First-principles data

1. titanium(III) nitride (No. 225), freestanding 1.06-nm-thick (100)-oriented thin film, 5 layers of atoms, upper face decorated with ordered hydrogen adatoms at an areal density of 5.6 nm⁻²: r2SCAN (remark: not checked against measurements; the adsorbed layer is unstable against desorbing as molecules) surface binding energy per adsorbed H atom with respect to ½ H2 (negative if favourable, not ZPE-corrected) 0.34 eV